{"compound": "clean Si(001)-2×1, calculated in a cell of four dimers", "system": "neutral C atom on Si's site, 1.18 nm² cell", "method": "r2SCAN+rVV10", "mean length of the C atom's bonds to the host (in the sixth atomic layer) [Å]": 2.00, "mean length of the C atom's bonds to the host (in the ninth atomic layer) [Å]": 2.01}
{"compound": "clean germanium-terminated silicon (001) surface, 2×1", "system": "neutral C atom on Si's site, 2.36 nm² cell", "method": "r2SCAN+rVV10", "average C–host bond length for C in the second atomic layer [Å]": 2.02, "mean length of the C atom's bonds to the host (in the third atomic layer (between the dimer rows)) [Å]": 2.00, "mean length of the C atom's bonds to the host (in the third atomic layer (under a dimer row)) [Å]": 1.96, "mean length of the C atom's bonds to the host (in the fourth atomic layer (between the dimer rows)) [Å]": 2.01, "mean length of the C atom's bonds to the host (in the fourth atomic layer (under a dimer row)) [Å]": 1.98, "mean C-host bond distance (C in the 6th atomic layer) [Å]": 2.01}
{"compound": "clean Ge(001)-2×1", "system": "reaction C (adatom) + Ge (top layer) → C (top layer) + Ge (adatom) (incorporation of an adatom), 2.56 nm² cell", "method": "r2SCAN+rVV10", "d_avg(C–host) for the C adatom's bonds [Å]": 1.85}
{"compound": "clean antimony-terminated silicon (001) surface, 2×1", "system": "reaction C (adatom) + Sb (top layer) → C (top layer) + Sb (adatom) (incorporation of an adatom), 2.36 nm² cell", "method": "r2SCAN+rVV10", "remark": "a structure isn't fully relaxed", "d_avg(C–host) for the C adatom's bonds [Å]": 2.08}